DFT results

DFT-PBE run on In₃Ag₅O₄ in C2/m finished: average distance from the Ag site to its 2 nearest neighbors = 2.096 Å
DFT-PBEsol run on Ag₂InGaO₄ in P2/m finished: average distance from the Ag site to its 2 nearest neighbors = 2.068 Å
DFT-PBEsol run on silver chromium dioxide in C2/m finished: average distance from the Ag site to its 2 nearest neighbors = 2.097 Å